DFT results

unfunctionalized (10-10) face of ZnO in the wurtzite structure, surface Zn atom (bonded to 3 O, and to C of the adsorbate; 0.2 Å above the adsorbate-free surface's top heavy atom) beside the adsorbed product of the step AlMe3 → AlMe2* + Me*, coverage = 0.75/nm2 by r2SCAN on r2SCAN+rVV10 geometries (remark: the product may have lower forms) => initial-state Bader charge of Zn (no core hole) 1.08 e, Zn Bader charge (core-hole state, incl. hole charge) 1.65 e
cubic RuSi [Pm-3m], zinc on the silicon site (ZnSi) by r2SCAN => Zn Bader charge 0.51 e, Zn site moment, m(Zn) 0 μB, trace of the relaxation volume tensor 0.1 Å³, minimum Zn-Ru distance 2.58 Å, minimum Zn-Si distance 2.88 Å